Simulation summary

Q: What does r²SCAN give for La2NiSi2 (space group #12)?
A: The elastic constant (C44) is 48.9 GPa, the elastic constant (C55) is 42.1 GPa, the elastic constant (C66) is 33.9 GPa, the elastic constant (C15) is -6.4 GPa, the elastic constant (C25) is -3.4 GPa and the elastic constant (C35) is -20.7 GPa.